Computed values

## gaseous CCl2, name: dichloromethylene
binary-encounter-Bethe (BEB) theory on Hartree-Fock orbitals with an ωB97M-V threshold results
remark: not checked against measurements
12 eV total electron ionisation (EI) cross-section: 0.255 Å²
15 eV total electron ionisation (EI) cross-section: 0.940 Å²
20 eV total electron ionisation (EI) cross-section: 2.70 Å²
30 eV total electron ionisation (EI) cross-section: 5.26 Å²
50 eV total electron ionisation (EI) cross-section: 7.38 Å²
70 eV total electron ionisation (EI) cross-section: 7.82 Å²

## a-Al2O3 with an OH site density of 7.2 sites/nm², reaction [C2H3O2]* + Hf(NMe2)4 → NMe2* + [C2H3O2]Hf(NMe2)3* (Hf(NMe2)4 = tetrakis(dimethylamido)hafnium) at a full inhibitor layer of acetic acid (bound by AcOH + OH* → C2H3O2* + H2O; 5.4 per nm²), less one molecule per cell,, 1.11 nm² supercell
ωB97M-V//r2SCAN+rVV10 results
remark: not checked against measurements; in the adsorbed product the ligand only bridges to the surface; one patch of a glass that a learned potential made; the reference layer relaxed to a lower form; the slab has a lower form
adsorbed-product state energy with respect to the isolated reactants: -0.94 eV

## the reaction Si2Cl6* → SiCl2SiCl3* + Cl* on Si-terminated CoSi2(111) precovered with 2.7 Co per nm², 1.12 nm² cell
rev-vdW-DF2 results
remark: not checked against measurements; an adsorbate has partly split
ΔE_r (each adsorbed species calculated separately): -1.68 eV

## polar orthorhombic (Pca2_1) HfO2, Ce on 6.25% of cation sites, dopants filling adjacent cation planes in turn, planes normal to the polar phase's c axis, no external stress, supercell composition Hf30Ce2O64
DFT (PBEsol) results
remark: not checked against measurements
calculated E_g (counting any defect levels): 2.11 eV

## second intermediate in the aqueous cleavage of the Si-O bond of Si(OH)2F-OSi(OH)3 (a cluster model of SiO2) by water (helped by NH3), 3 further explicit waters, etchant at 1 mol/L, associative path; at this point: adduct
B3LYP-D4/C-PCM results
Si-O bond distance (bond to the leaving group): 1.746 Å

## gaseous MoO2Cl(NEt2), name: chloro(diethylamido)dioxomolybdenum
ωB97M-V//ωB97X-D3(BJ) results
energy of the relaxed anion relative to the anion at the neutral geometry: -0.93 eV

## amorphous InZnO_x (In/Zn = 1/1), O atom (bonded to 3 In and 1 Zn; 2.92 Å from the defect) at an O vacancy holding one H (charge -1; as H on metal; the missing O was bonded to 3 In and 1 Zn; nearest metals In at 1.7 Å, In at 2.3 Å, In at 2.5 Å, In at 2.5 Å and Zn at 3.5 Å)
HSE06 on r2SCAN geometries results
remark: such values missed their lab check; a learned potential made the glass; it may ionize in a larger cell; metals trap two of the electrons, and in HSE06 such forms are almost never as stable as charge +1; the sign means little, as η is near 1
¹⁷O quadrupole coupling C_Q (eQV_zz/h): 2.66 MHz

## gallium nitride [P63mc, no. 186], Cr on Ga's site at the threading screw (c-type) dislocation, pure screw, b = [0001] along its own line, minimum-energy core found, single defect in a cell 10.4 Å long along the line
r2SCAN meta-GGA results
remark: this method missed its lab check in Si; an electronic state is unsure
binding energy to the dislocation in charge state +1 (positive = attractive): 1.08 eV
binding energy to the dislocation in charge state 0 (positive = attractive): 1.39 eV

## a free-standing (101) film of 3 cation layers cut from tetragonal (P42/nmc) HfO2, indexed on a 3.6 × 3.6 × 5.2 Å cell, in-plane lattice relaxed, with areas as cut, bare
r2SCAN+rVV10 results
remark: not checked against measurements; the film left that phase as it relaxed, and what it became depends on the search
mean surface M–(μ_3-O) bond distance: 2.16 Å
Bader partial charge averaged over surface oxygen atoms bridging 3 cations: -1.34 e
mean surface M–(μ_4-O) bond distance: 2.16 Å
Bader partial charge averaged over surface oxygen atoms bridging 4 cations: -1.35 e

## Rb–W pair (neutral atoms, isolated), interaction energy as a fraction of the bare internuclear repulsion, lowest state identified
scalar-relativistic r2SCAN results
remark: not checked against measurements; lacks spin-orbit coupling, which matters here
screening function Φ(R = 1.8 Å): 0.000408
screening function Φ(R = 2 Å): 0.000204
screening function Φ(R = 2.2 Å): 9.59e-05
screening function Φ(R = 2.4 Å): 3.18e-05
screening function Φ(R = 2.6 Å): -1.09e-05
screening function Φ(R = 2.8 Å): -4e-05

## clean (110) facet of W, reaction Hf(NMe2)4 → C8H23HfN4* + H* (by C-H scission; Hf(NMe2)4 = tetrakis(dimethylamido)hafnium) at a full inhibitor layer of hexafluoroacetylacetone (enol) (bound by Hhfac → C5HO2F6* + ½ H2; 2.0 per nm²), 1.48 nm² supercell
rev-vdW-DF2//r2SCAN+rVV10 results
remark: not checked against measurements; a product has no bond to the surface, and might desorb; the inhibitors move aside, over an unknown barrier
adsorbed-product state energy with respect to the isolated reactants: -1.23 eV

## CuAl2 [I4/mcm], H migration by the interstitial mechanism
r2SCAN+rVV10 on rescaled r2SCAN geometries results
remark: not checked against measurements; in at least one functional the barrier is too small to resolve
migration barrier for 3D diffusion without ZPE correction: 0.56 eV
ZPE-corrected 3D migration barrier (ZPE from r2SCAN): 0.48 eV

## the reaction SiI2N(CH3)2* → SiIN(CH3)2* + I* on Si-terminated TiSi(210) (axes b < c < a)
optB88-vdW//rev-vdW-DF2 results
remark: not checked against measurements
ΔE_r (each adsorbed species calculated separately): -0.24 eV

## wurtzite AlN containing 8.33 at.% lutetium relative to total cations, (0001) film, ε_xx = ε_yy = -1%, single SQS cell (Al44Lu4N48), single ferroelectric domain
DFT (PBEsol) results
remark: not checked against measurements
piezoelectric stress coefficient e33: 1.55 C m⁻²
piezoelectric stress coefficient e31: -0.71 C m⁻²
piezoelectric stress coefficient e15: -0.40 C m⁻²
effective thin-film piezoelectric coefficient e31,f: -1.27 C m⁻²

## non-crystalline In–Ga–Zn oxide with [In]:[Ga]:[Zn] = 4:2:3, O atom (bonded to 1 In, 1 Ga and 2 Zn; 3.88 Å from the defect) at an O vacancy holding two H (charge 0; as two H on metals; the missing O was bonded to 3 In; nearest metals In at 2.0 Å, In at 2.2 Å, In at 2.3 Å, Ga at 3.0 Å and Zn at 3.1 Å)
r2SCAN meta-GGA results
remark: not checked against measurements; a learned potential made the glass; with the core hole its sign may differ
initial-state O 1s core-level binding energy shift relative to the O average in the defect-free film: -0.24 eV
defect-induced initial-state shift in the O 1s binding energy of the same atom: -0.07 eV

## clean (111) facet of Cu, reaction Hacac → acac* + H* (by O-H scission; Hacac = acetylacetone (enol)), 0.88 nm² surface unit cell, gas-phase pressure of 10 Pa
transition-state theory on rev-vdW-DF2//r2SCAN+rVV10 results
remark: this method missed its lab check on sticking probabilities; assumes that the H is carried off
log10 of the net rate per site in s⁻¹ at 150 °C, for this reaction in the absence of competing ones: -4.7
log10 of the net rate per site in s⁻¹ at 250 °C, for this reaction in the absence of competing ones: -3.8
log10 of the net rate per site in s⁻¹ at 350 °C, for this reaction in the absence of competing ones: -3.1
log10 of the net rate per site in s⁻¹ at 450 °C, for this reaction in the absence of competing ones: -2.5

## gas-phase reaction TiCl3 → TiCl2 + Cl
PBE0-D3(BJ) results
molar enthalpy of reaction at 298 K: 433.9 kJ mol⁻¹
Δ_rS(298 K, 1 bar): 133 J/(mol K)

## HfO2 on GaN(0001), Hf atom (bonded to 5 O at 2.01 to 2.28 Å and 1 N at 2.25 Å; 1.1 Å into the amorphous HfO2 from the interface at the N face (000-1) of GaN) in a stack
r2SCAN ΔSCF on HSE06 geometries results
remark: atoms' shifts narrowly missed their lab check; one small model of the interface; the frozen core made Hf's shifts 21% too large in test molecules
hafnium 4f binding energy minus its average over the interior of the amorphous HfO2 layer: -0.20 eV

## amorphous InGaZnO4 (cooled at 3 K/ps), O atom (bonded to 2 In and 2 Zn; 2.80 Å from the defect) at an O vacancy holding two H (charge 0; as two H on metals; the missing O was bonded to 2 In and 1 Zn; nearest metals In at 2.0 Å, In at 2.1 Å, Zn at 2.2 Å, Ga at 2.9 Å and Zn at 3.3 Å)
LAK on r2SCAN geometries results
remark: such values missed their lab check; a learned potential made the glass
¹⁷O quadrupole coupling C_Q (eQV_zz/h): -2.53 MHz

## gas-phase dissociative ionization e⁻ + YCl3(OMe2) → YCl3⁺ + Me2O + 2 e⁻
r2SCAN-D4//ωB97X-D3(BJ) results
remark: not checked against measurements
thermodynamic threshold (T = 0 K): 11.71 eV

## HfO2 on SiO2/Si(001), Si atom (bonded to 3 O at 1.63 to 1.66 Å and 1 Si at 2.39 Å; 1.3 Å from the defect's centre; 2.5 Å into the amorphous SiO2 from the Si/SiO2 interface at the channel's lower face) at an O vacancy (charge 0; 2.2 Å into the amorphous SiO2 from the Si/SiO2 interface at the channel's lower face) in a stack
PBEsol ΔSCF on HSE06 geometries results
remark: atoms' shifts narrowly missed their lab check; one small model of the interface; the frozen core made Si's shifts 12% too large in test molecules
XPS binding-energy shift of Si 2p from the same atom's defect-free value: -0.60 eV
initial-state Si 2p binding energy shift relative to the same atom in the defect-free structure: -0.21 eV
ΔE_B^final(Si 2p), screening term only, vs. the same atom without the defect: -0.39 eV

## clean (0001) facet of Ru, reaction Ta(NMe2)5 → Ta(NMe2)4* + NMe2* (Ta(NMe2)5 = pentakis(dimethylamido)tantalum) at a full inhibitor layer of acetic acid (bound by AcOH → C2H3O2* + ½ H2; 7.6 per nm²), 1.57 nm² supercell
r2SCAN+rVV10 results
remark: not checked against measurements; a surface atom is drawn up, over an unknown barrier; its electronic state is in doubt; the top may be a constrained point on the way into the layer
ΔE_TS (vs. separated reactants): 5.38 eV
transition-state destabilization by the inhibitor (positive if raised), inhibited minus uninhibited surface at their respective best sites: 7.70 eV

## aluminum nitride [P63mc, no. 186], wurtzite, (10-10)[-12-10] shear, all other stress components relaxed
r2SCAN meta-GGA results
remark: on a k-mesh that may miss the band edges
calculated band gap at 17.5% shear strain: 4.42 eV
calculated band gap at 21% shear strain: 4.31 eV
calculated band gap at 22.8% shear strain: 4.27 eV
calculated band gap at 24.5% shear strain: 4.18 eV
calculated band gap at 26.2% shear strain: 4.05 eV
calculated band gap at 28% shear strain: 3.94 eV

## 4H-silicon carbide, vacancy-nitrogen pair (Va_Si–N_C), 4H, q = -3, Si site (4 × C at 1.88–1.89 Å) + C site (4 × Si at 1.88–1.90 Å)
r2SCAN meta-GGA results
average net Bader charge of 3 silicon atoms at a distance of 2.2 Å from the defect centre: 2.81 e
average net Bader charge of 2 carbon atoms at a distance of 2.6 Å from the defect centre: -2.64 e
net Bader charge of one carbon atom located 2.7 Å from the centre of the defect: -2.64 e
average net Bader charge of 6 silicon atoms at a distance of 3.2 Å from the defect centre: 2.74 e
average net Bader charge of 2 carbon atoms at a distance of 3.6 Å from the defect centre: -2.75 e
average net Bader charge of 2 carbon atoms at a distance of 3.8 Å from the defect centre: -2.75 e